First-principles data

Crystal; Symmetry; Case; Functional; Remark; Energy change of the overall reaction per etched atom [eV]
LaCl3 in its bulk form; P63/m; etch reaction LaCl3(s) + Hdmae(g) → LaCl2(dmae)(g) + HCl(g) (dmae = 2-dimethylaminoethoxide); HSE06-D3(BJ)//r²SCAN+rVV10; only r2SCAN+rVV10 has a lab check's verdict; 3.35
clean CoO(100) surface; -; reaction Co* + 2 HCl(g) + PMe3(g) → Co vacancy holding 2 H + CoCl2(PMe3)(g) at a top Co atom (originally bonded to 5 O), 1.42 nm² cell; r²SCAN+rVV10; "not checked against measurements; a structure isn't fully relaxed; another spin state is close in energy"; -1.46